Calculated properties

* clean C54-TiSi2(001), C atom (in C2H6N; bonded to 3 H and N; one of 2 alike) of reacted Ta(NMe2)5 (split into C8H24N4Ta (on Si and Ti) and C2H6N (on Ti)), adsorbed at a surface density of 0.64 × 10¹⁴ per cm²: PBEsol ΔSCF on r2SCAN+rVV10 geometries (remark: its lab check passed, but had no case like this; the thin slab distorts; the surface is metastable, as it has a lower form; other products may be lower) BE(C 1s) relative to the Fermi edge with single-line experimental calibration 285.44 eV